Simulation summary

Within DFT (r2SCAN), Gd(CN2)Cl (space group P21/m) is found to have a mass per unit volume of 5.29 g/cm3, an energy relative to competing phases of -17 meV/atom and an E_coh of 5.87 eV per atom. K2ZnSe2 (space group Ibam) was studied in r2SCAN+rVV10, where its enthalpy of formation equals -1.2 eV per atom. Within hybrid DFT (HSE06), BiNbO4 (space group Cmc21) is found to have an enthalpy of formation of -2.1 eV per atom. Within hybrid DFT (HSE06), RuTeSe (space group P213) is found to have a calculated energy gap of 1.2 eV. Within DFT (r2SCAN), HfPtGa (space group P-62c) is found to have an elongation of the Wulff shape of 1, a flatness of the Wulff construction of 1.17, a percentage of total facet area from the dominant form in the equilibrium morphology of 46.5 %, a surface energy weighted by Wulff facet area fractions of 1.87 J/m², a nanoparticle formation energy (size 5 nm) of -0.793 eV per atom and an ECS sphericity of 0.96. Within DFT (r2SCAN), NaAu2Zn3 (space group P6/mmm) is found to have a B0 of 74 GPa. ScGe2 (space group Cmcm) was studied in r2SCAN+rVV10, where its shear modulus μ equals 63 GPa and its Young's modulus E equals 153 GPa. Within DFT (r2SCAN), Ta3AlC (space group Cmcm) is found to have a mass per unit volume of 13.08 g/cm3, an E_coh of 7.53 eV per atom and a density of states at the Fermi level of 0.344 per eV per atom. Sc2BiTe (space group Pbcm) was studied in r2SCAN+rVV10, Reuss's bound at 300 K, where its Reuss bulk modulus KR at 300 K (r2SCAN) equals 63.2 GPa. Within DFT (r2SCAN), Bi2W3O10(TeO3)2 (space group C2/c) is found to have a mass per unit volume of 7.68 g/cm3, an energy relative to competing phases of -7 meV/atom and an E_coh of 5.23 eV per atom. Within DFT (r2SCAN), the (10-14) facet of rhombohedral LaCuO3 is found to have a non-dissociative H2 adsorption energy with the r2SCAN functional of -0.09 eV. Within DFT (r2SCAN), Tm7ScTa8C16 (space group P-1) is found to have an enthalpy of formation of -0.7 eV per atom. Within DFT (r2SCAN), the (0 0 1) facet of KHg (space group P-1) is found to have an electron work function of 2.0 eV. ordered Mg0.75Cd0.25Te (space group P-43m) was studied in HSEsol, where its enthalpy of formation equals -0.9 eV per atom. Within hybrid DFT (HSE06), Bi3VO7 (space group P-1) is found to have a calculated energy gap of 3.8 eV. Within r2SCAN+rVV10, Rb2CuTaS4 (space group Fddd) is found to have a STH level depth of 0.46 eV and a hole self-trapping energy of 0.13 eV.